First-principles data

With DFT-r2SCAN, we obtain for Sr₂ZrPt₃Sb₄ in P4̄m2 ((001) plane strained biaxially by -2.4%) an out-of-plane strain ε⊥ for the (001) orientation of 2.860 %.

With DFT (LDA), we obtain for AgFeS2 in P63/mmc a D(E) averaged from about 0.2 eV below to about 0.2 eV above EF of 0.941 states/eV per atom, a DOS spin polarization near EF of -89.14 % and a highest spin magnetic moment among all atomic sites of 0.887 μB.

Calculations on LaCoSn₆ in P4/mmm (at 1 GPa) with DFT-HSE06 yield a calculated bandgap energy of 0.00 eV.

With DFT-PBEsol, we obtain for Pd₅GeP in P4/mmm a B0 of 190 GPa.

Calculations on CrFBr2 in Immm with DFT-HSE06 yield a calculated bandgap energy of 2.42 eV.

Calculations on CoCu in C2 with rSCAN yield a D(E) averaged from about 0.2 eV below to about 0.2 eV above EF of 0.573 states/eV per atom, a DOS spin polarization near EF of -52.50 % and a highest spin magnetic moment among all atomic sites of 1.834 μB.

Calculations on ZrGaAl2 in P4/mmm with MACE-MPA-0 (machine-learned potential) yield a B0 of 108 GPa.

With DFT-PBEsol, we obtain for VCrP in P3̄1m a B0 of 123 GPa.

Calculations on Ag₃Cu₂NiIn₂ in R3m (at 10 GPa) with DFT-r2SCAN yield a lattice parameter a of 4.371 angstrom, a c-axis lattice parameter of 21.55 angstrom, a ρ of 10.32 g/cm^3, a nearest-neighbor distance averaged over all atoms of 2.571 angstrom, a shortest center-to-vertex distance in the Ag coordination polyhedron of 2.630 angstrom and a longest Ag bond length in the first coordination shell of 3.159 angstrom.

Calculations on TaPt2Pd in Pmmn with vdW-DF yield a calculated bandgap energy of 0.00 eV.

Calculations on MnNi₂Al in Cmmm (cell parameters taken from MnPt₂Al) with PBEsol+DMFT yield a maximum dynamically screened moment of a d shell in the paramagnetic state of 3.772 μB and a largest instantaneous d-electron local moment of 3.882 μB.

With DFT-HSE06, we obtain for Eu2MgZnAl6 in C222 (+1.5% biaxial strain in the (100) plane) a DOS spin polarization near EF of -1.29 %, a highest spin magnetic moment among all atomic sites of 6.987 μB, an elastic strain energy of 4.008 meV atom⁻¹ and a mean in-plane stress (negative in compression) of 1.904 GPa.